DFT results

Calculations on MnNi in R3̄m with PBE (remark: doubtful) yield a D(E) averaged from about 0.2 eV below to about 0.2 eV above EF of 1.653 states/eV per atom and an average electron speed at the Fermi level of 2.782 10⁵ m/s.

Calculations on Ba₂CuWO₆ in Fm3̄m (sheared by +3.6% between the [110] and [001] axes) with PBEsol (remark: doubtful) yield a D(E) averaged from about 0.2 eV below to about 0.2 eV above EF of 0.211 states/eV per atom, a maximum site-projected spin moment of 0.610 μ_B and an E_strain of 4.325 meV per atom.

Calculations on ordered Pd₂Ge₀.₅Si₀.₅ in C2/m with r2SCAN yield a D(E) averaged from about 0.2 eV below to about 0.2 eV above EF of 0.454 states/eV per atom.

Calculations on Sn4As3 in R-3m with PBE (remark: doubtful) yield a D(E) averaged from about 0.2 eV below to about 0.2 eV above EF of 0.358 states/eV per atom.

Calculations on MnRu₂CoGe₂ in P3m1 with LAK yield a D(E) averaged from about 0.2 eV below to about 0.2 eV above EF of 0.404 states/eV per atom, a degree of spin polarisation around EF of 34.43 % and a maximum site-projected spin moment of 3.568 μ_B.

With PBEsol, we obtain for fcc Ca in Fm3̄m (at 2 GPa) a D(E) averaged from about 0.2 eV below to about 0.2 eV above EF of 1.200 states/eV per atom, an average electron speed at the Fermi level of 3.240 10⁵ m/s, a directionally averaged bare plasma frequency of 3.400 eV and a directionally averaged resistivity–mean free path product of 12.91 10⁻¹⁶ Ω m².

Calculations on Y4Te3 in R-3m with r2SCAN yield a D(E) averaged from about 0.2 eV below to about 0.2 eV above EF of 0.589 states/eV per atom.

Calculations on In2Ga2SbBi3 in Pm (-1.2% biaxial strain in the (001) plane) with WC (remark: doubtful) yield a D(E) averaged from about 0.2 eV below to about 0.2 eV above EF of 0.310 states/eV per atom.

With WC, we obtain for TiGe in P6₃/mmc (initial space group P63/mmc) a D(E) averaged from about 0.2 eV below to about 0.2 eV above EF of 0.262 states/eV per atom and an average electron speed at the Fermi level of 3.351 10⁵ m/s.

With revTPSS, we obtain for NaLiNbO2 in P3m1 a D(E) averaged from about 0.2 eV below to about 0.2 eV above EF of 0.341 states/eV per atom.

With PBE, we obtain for TaTiRu₂ in P4/mmm a D(E) averaged from about 0.2 eV below to about 0.2 eV above EF of 0.769 states/eV per atom and an average electron speed at the Fermi level of 3.179 10⁵ m/s.

With r2SCAN+rVV10, we obtain for Pb₂TiNbO₆ in P4/mmm (at 10 GPa) a D(E) averaged from about 0.2 eV below to about 0.2 eV above EF of 0.215 states/eV per atom.

Calculations on Ta₂NbN₃ in P6̄ (biaxially strained by +1% in the (101̄0) plane) with PBEsol (remark: doubtful) yield a D(E) averaged from about 0.2 eV below to about 0.2 eV above EF of 0.110 states/eV per atom.

With PBE, we obtain for MnNiAs₂ in P3̄m1 (biaxially strained by -3.6% in the (0001) plane, cell otherwise fixed) (remark: not the ground state) a D(E) averaged from about 0.2 eV below to about 0.2 eV above EF of 0.516 states/eV per atom, an average electron speed at the Fermi level of 4.716 10⁵ m/s, a degree of spin polarisation around EF of -19.04 %, a maximum site-projected spin moment of 2.188 μ_B and a mean in-plane stress (negative in compression) of -9.846 GPa.

Calculations on NiCuAl in Fmmm with PBEsol yield a D(E) averaged from about 0.2 eV below to about 0.2 eV above EF of 0.445 states/eV per atom.

With LDA, we obtain for Nb₂CAs MAX phase (biaxially strained by -0.75% in the (0001) plane) a D(E) averaged from about 0.2 eV below to about 0.2 eV above EF of 0.370 states/eV per atom.

With PBE, we obtain for a 2D form of AgGaSSe (at the lattice parameters of InGaSSe) a D(E) averaged from about 0.2 eV below to about 0.2 eV above EF of 0.590 states/eV per atom.

Calculations on HfTa₃Si₄ in Pmm2 (at 2.5 GPa) with PBE yield a D(E) averaged from about 0.2 eV below to about 0.2 eV above EF of 0.443 states/eV per atom.

With PBE, we obtain for Cu₃PdN in Pm3̄m a D(E) averaged from about 0.2 eV below to about 0.2 eV above EF of 0.111 states/eV per atom.

With r2SCAN, we obtain for CeNiSi₂ in Cmcm (biaxially strained by -1% in the (001) plane) a D(E) averaged from about 0.2 eV below to about 0.2 eV above EF of 0.880 states/eV per atom.

Calculations on rock-salt CoO in Fm-3m (on the lattice of FeO) with revPBE yield a D(E) averaged from about 0.2 eV below to about 0.2 eV above EF of 1.927 states/eV per atom, an average electron speed at the Fermi level of 0.892 10⁵ m/s, a degree of spin polarisation around EF of -91.81 % and a maximum site-projected spin moment of 2.673 μ_B. Measurements on unstrained CoO (rock salt, Fm-3m) find an ordered moment of 3.8 μB (for Co).

Calculations on Sn₂PbSi in R3m with PBEsol yield a D(E) averaged from about 0.2 eV below to about 0.2 eV above EF of 0.160 states/eV per atom and an average electron speed at the Fermi level of 6.129 10⁵ m/s.

Calculations on fcc Fe in Fm-3m with LDA (remark: not the ground state) yield a D(E) averaged from about 0.2 eV below to about 0.2 eV above EF of 1.813 states/eV per atom, an average electron speed at the Fermi level of 3.459 10⁵ m/s and a maximum site-projected spin moment of 0.000 μ_B. In the lab, it shows an ordered moment of 0.7 μB (γ, for Fe, neutron diffraction).

Calculations on WReSe₄ in Cm (biaxially strained by +1.6% in the (100) plane) with PBEsol yield a D(E) averaged from about 0.2 eV below to about 0.2 eV above EF of 0.424 states/eV per atom.

With r2SCAN, we obtain for ZrTi2Nb2N5 in R3m (remark: doubtful: the k-mesh, or the interpolation on it, may be too coarse) a D(E) averaged from about 0.2 eV below to about 0.2 eV above EF of 0.430 states/eV per atom.

With LDA, we obtain for ordered NiGe₀.₅Si₀.₅ in P2₁ (biaxially strained by +2% in the (001) plane) a D(E) averaged from about 0.2 eV below to about 0.2 eV above EF of 0.381 states/eV per atom.

Calculations on ZnNiBi₂ in P3̄m1 with r2SCAN yield a D(E) averaged from about 0.2 eV below to about 0.2 eV above EF of 0.425 states/eV per atom and an average electron speed at the Fermi level of 6.285 10⁵ m/s.

Calculations on TaVTe₈ in P422 (biaxially strained by +3.6% in the (110) plane, cell otherwise fixed) with PBE yield a D(E) averaged from about 0.2 eV below to about 0.2 eV above EF of 0.287 states/eV per atom, a degree of spin polarisation around EF of -4.03 %, a maximum site-projected spin moment of 1.037 μ_B, an E_strain of 16.57 meV per atom and a mean in-plane stress (negative in compression) of 2.260 GPa.

With PBEsol, we obtain for W3Mo2 in Fmmm (-3.6% biaxial strain in the (100) plane) a D(E) averaged from about 0.2 eV below to about 0.2 eV above EF of 0.532 states/eV per atom, an E_strain of 78.34 meV per atom and a mean in-plane stress (negative in compression) of -22.52 GPa.

Calculations on CrPb in P6₃/mmc (at the lattice parameters of CrSb) with LDA yield a D(E) averaged from about 0.2 eV below to about 0.2 eV above EF of 1.137 states/eV per atom, an average electron speed at the Fermi level of 2.760 10⁵ m/s, a degree of spin polarisation around EF of -35.37 % and a maximum site-projected spin moment of 3.139 μ_B.

With vdW-DF-C09, we obtain for BaFeCO₂ in P4/mmm a D(E) averaged from about 0.2 eV below to about 0.2 eV above EF of 0.353 states/eV per atom, a degree of spin polarisation around EF of -3.75 % and a maximum site-projected spin moment of 1.992 μ_B.

Calculations on TiMoCo₆ in P6̄m2 (biaxially strained by +2.4% in the (0001) plane) with PBEsol yield a D(E) averaged from about 0.2 eV below to about 0.2 eV above EF of 1.022 states/eV per atom, an E_strain of 20.92 meV per atom and a mean in-plane stress (negative in compression) of 11.81 GPa.